We ran PBEsol on Hf4AlN3 [No. 194] ((0001) biaxial strain, ε = -1%) and found that its ε⊥ (normal to the (0001) plane) is 0.766 %. We ran PBEsol on Cd2InGa3O8 [No. 166] ((0001) biaxial strain, ε = -1.2%) and found that its ε⊥ (normal to the (0001) plane) is 0.901 %. We ran PBEsol on LaZn5 [No. 191] ((0001) biaxial strain, ε = -2.4%) and found that its ε⊥ (normal to the (0001) plane) is 1.722 %. We ran PBE+D3(BJ) on TaPtS2Se2 [P-3m1] (-1% biaxial strain in the (0001) plane) and found that its ε⊥ (normal to the (0001) plane) is 0.995 %. When ordered Sc0.5In0.5N [No. 166] ((0001) biaxial strain, ε = -0.8%) is calculated with PBEsol, the ε⊥ (normal to the (0001) plane) is 0.456 %. We ran PBEsol on La2Ni7 [No. 166] ((0001) biaxial strain, ε = +2%) and found that its ε⊥ (normal to the (0001) plane) is -1.699 %. When CdPSe3 [No. 148] ((0001) biaxial strain, ε = -2%) is calculated with r²SCAN+D3(BJ), the ε⊥ (normal to the (0001) plane) is 1.350 %. When GaAl3O6 [R3] (+1.5% biaxial strain in the (0001) plane) is calculated with LDA, the ε⊥ (normal to the (0001) plane) is -0.854 %. We ran PBE on 2H-SiC [P63mc] (+1% biaxial strain in the (0001) plane) and found that its ε⊥ (normal to the (0001) plane) is -0.183 %. When ordered W0.5Mo0.5Se2 [No. 187] ((0001) biaxial strain, ε = -1%) is calculated with rev-vdW-DF2, the ε⊥ (normal to the (0001) plane) is 0.464 %. When β-Cr2N ((0001) biaxial strain, ε = -0.75%) is calculated with PBEsol, the ε⊥ (normal to the (0001) plane) is 0.856 %. We ran PBE on MnSe [No. 166] ((0001) biaxial strain, ε = -2%) and found that its ε⊥ (normal to the (0001) plane) is 1.839 %. When W2Se3Te [P3m1] (+1% biaxial strain in the (0001) plane) is calculated with rev-vdW-DF2, the ε⊥ (normal to the (0001) plane) is -0.460 %. When TiRuO3 [No. 161] ((0001) biaxial strain, ε = -3%) is calculated with r²SCAN, the ε⊥ (normal to the (0001) plane) is 3.658 %. When Li2TaNbO6 [No. 146] ((0001) biaxial strain, ε = +1.2%) is calculated with PBE, the ε⊥ (normal to the (0001) plane) is -0.675 %. We ran r²SCAN on Sc2YInO6 [No. 146] ((0001) biaxial strain, ε = +1%) and found that its ε⊥ (normal to the (0001) plane) is -0.974 %.